{"compound": "tetragonal intermetallic Mg5AgIn4", "space_group": "P4/mmm, no. 123", "system": "neutral Mg antisite on the Ag site, 40-atom host supercell, chemical potentials taken from the elemental phases", "method": "LDA", "remark": "doubtful: it includes the strain energy of another functional's geometry", "defect formation energy [eV]": 0.71}
{"compound": "BaCaAu2As2", "space_group": "P-3m1", "method": "MACE-MPA-0 (machine-learned potential)", "ΔHf [eV/atom]": -0.90}
{"compound": "Ge3Si13", "space_group": "P1", "system": "C substituting for Ge (site 1 of 2), 1 in 6", "method": "PBEsol", "calculated largest eigenvalue gap in the neighborhood of the Fermi level [eV]": 0.348, "calculated HOMO-LUMO gap [eV]": 0.348}
{"compound": "tetragonal intermetallic ScNbPd6", "space_group": "P4/mmm, no. 123", "system": "Ni replacing Pd (next to 4 Nb and 8 Pd), 1/24 substitution", "method": "PBEsol", "N(E) within ~0.4 eV of EF [states/eV per atom]": 0.471}
{"compound": "trigonal SrAl2Ge2O8", "space_group": "P-3, no. 147", "method": "r²SCAN", "cell parameter a [Å]": 5.320, "c lattice constant [Å]": 7.770, "density [g/cm³]": 3.617, "average nearest-neighbour interatomic distance [Å]": 1.799, "average distance between Al and its 4 nearest neighbours [Å]": 1.751}
{"compound": "SrCaAuAg", "space_group": "F-43m", "system": "(110) surface, 5.2 Å film", "method": "HISS", "calculated electronic band gap [eV]": 0.00}
{"compound": "thortveitite-type Ca2As2O7", "space_group": "C2/m", "system": "(110) surface, 16.6 Å film", "method": "HISS", "remark": "doubtful: the cells may differ in a second way, such as a distortion that only some of them made, so their differences needn't come from the stated change", "calculated electronic band gap [eV]": 6.69}
{"compound": "rhombohedral Ca2ZnTeO6", "space_group": "R3, no. 146", "system": "Sc replacing Ca (site 1 of 2), 1/6 substitution", "method": "HSE06", "calculated largest eigenvalue gap in the neighborhood of the Fermi level [eV]": 2.650, "calculated HOMO-LUMO gap [eV]": 0.000}